Simulation summary

GePb5C5Sn (Cm), +3% biaxial strain in the (001) plane; PBE+D3; E_strained − E_unstrained 18.65 meV per atom; direction-averaged in-plane stress σip (positive for tension) 4.412 GPa